Calculated properties

DFT (PBEsol) gives B1 Ga1 Ta4 [P4/mcc, tetragonal] an atomic volume of 15 Å³ per atom.
SOGGA gives a V_Ca^× center in Al3 Ca1 Fe2 [Cmcm, orthorhombic] (24-atom supercell) a DOS within ~0.4 eV of EF of 0.631 states/eV per atom, a spin polarisation near the Fermi level of -15.94 %, a total spin magnetic moment of the cell of 8.569 μB and a largest local magnetic moment (spin contribution) of 1.238 μB.
WC predicts that Hf1 Si1 W1 [Pnma, orthorhombic] has a DOS within ~0.4 eV of EF of 0.404 states/eV per atom.
DD-RSH-CAM+SOC predicts that Ba1 Ge1 Mg1 [P2_13, cubic] has a calculated maximum gap around the Fermi energy of 0.754 eV and a calculated HOMO-LUMO gap of 0.754 eV.
r2SCAN+rVV10 predicts that a Pt_Ni center (site 1 of 3) in Mg3 Ni5 O8 [R-3m, rhombohedral] (substituted fraction x = 1/10) (remark: not the ground state) has a total spin magnetic moment of the cell of 18 μB and a largest local magnetic moment (spin contribution) of 1.691 μB.
r2SCAN+rVV10 gives Nb1 Ni4 [Imma, orthorhombic] an enthalpy of formation of -0.2 eV atom⁻¹.
DFT (PBEsol) gives Al3 B4 Ca2 Ga1 O14 [R3, rhombohedral] an average electron effective mass of 0.60 m_e.
DFT (PBEsol) predicts that Fe1 Pt6 V2 [P-62m, hexagonal] (remark: not the ground state) has a polycrystalline transverse sound velocity of 2.353 km/s and a θD^el of 325.2 K.